DFT results

MnFeNi (space group No. 8), uniaxial strain ε = -1.5% along [010] by MEAM (force field) -> volume 11.7 Å³ per atom
Si7C6Ge (space group No. 160), P = 4 GPa by LDA -> volume 11.4 Å³ per atom